Simulation summary

(131)-oriented Hf5TaC6 surface (C2/m); r2SCAN meta-GGA; surface energy σ: 1.79 J/m^2
(11-23)-oriented Li3Ti7Ir7Cu3Ga3Sb4 surface (R3); r2SCAN meta-GGA (remark: may be polar); surface energy σ: 1.74 J/m^2
(011)-oriented K6Cu3MnTa2Se4S8 surface (Fddd); r2SCAN meta-GGA; surface energy σ: 0.16 J/m^2
(100)-oriented defect chalcopyrite CdIn2Te4 surface; r2SCAN+rVV10; surface energy σ: 0.50 J/m^2
(10-1)-oriented Li4TeO5 surface (P-1); r2SCAN meta-GGA; surface energy σ: 0.76 J/m^2
(001)-oriented Bi2PtO4 surface (P4/ncc); r2SCAN meta-GGA; surface energy σ: 0.51 J/m^2
CsGdZnSe3 (Cmcm), (110) surface; r2SCAN+rVV10; surface energy σ: 0.54 J/m^2
(001)-oriented Hf4Ta4GeSi8As3SeS3 surface (P4mm); r2SCAN meta-GGA; surface energy σ: 0.26 J/m^2
(100)-oriented PbBe3O4 surface (Ama2); r2SCAN meta-GGA; surface energy σ: 0.53 J/m^2
(001)-oriented HfAl2 surface (I41/amd); r2SCAN meta-GGA; surface energy σ: 1.73 J/m^2
(10-13)-oriented Zr2W3Re surface (P63/mmc); r2SCAN meta-GGA; surface energy σ: 3.07 J/m^2
(10-17)-oriented dolomite-type BaSn(BO3)2 surface; r2SCAN meta-GGA; surface energy σ: 0.85 J/m^2
Lu6Pt7Cu (R-3), (10-10) surface; r2SCAN meta-GGA; surface energy σ: 1.36 J/m^2
(221)-oriented Co3Si surface (Cmcm); r2SCAN meta-GGA; surface energy σ: 2.14 J/m^2
(112)-oriented BaHgS2 surface (I4/mcm); r2SCAN+rVV10; surface energy σ: 0.44 J/m^2
Eu4WO7 (P21), (001) surface; r2SCAN meta-GGA; surface energy σ: 0.89 J/m^2
(130)-oriented ordered BiSe0.5S1.5 surface (Cmc21); r2SCAN+rVV10; surface energy σ: 0.47 J/m^2
(010)-oriented KMoReO7 surface (Cmc21); r2SCAN+U+rVV10; surface energy σ: 0.27 J/m^2
(02-21)-oriented Cu2Al2Ge surface (P-3m1); r2SCAN meta-GGA; surface energy σ: 0.68 J/m^2
(130)-oriented Zr5Ge3Te surface (Cmcm); r2SCAN meta-GGA; surface energy σ: 1.39 J/m^2
(112)-oriented Ta3Re2 surface (I4/mmm); r2SCAN meta-GGA; surface energy σ: 3.51 J/m^2
MgHfZr4N6 (R-3m), (10-17) surface; r2SCAN meta-GGA; surface energy σ: 1.93 J/m^2
(10-11)-oriented Na2Sn(OH)6 surface (R-3); r2SCAN meta-GGA; surface energy σ: 0.31 J/m^2
(112)-oriented Ca4Sn3Te7 surface (I4/mmm); r2SCAN+rVV10 (remark: perhaps lowered by a distortion); surface energy σ: 0.42 J/m^2